DFT results

In₂GeTe in #122 / r²SCAN+rVV10 / net magnetization 0.0 μB per atom
Sr₃Bi₂Br₂ in #129 / r²SCAN+rVV10 / net magnetization 0.0 μB per atom